Computed values

Calculations on Co substituting for Ti in columbite TiO2 (substituted fraction x = 1/8) with GGA-PBEsol yield a net spin magnetic moment per cell of 1 μB and a maximum spin magnetic moment on a single atom of 0.656 μB. With LDA, we obtain for Ba substituting for Cs in Cs2AgF5 (P4/mmm) (25% Ba) (remark: doubtful: the cells may be in different spin or electronic states, so their differences needn't come from the stated change) a net spin magnetic moment per cell of 0.013 μB and a maximum spin magnetic moment on a single atom of 0.028 μB.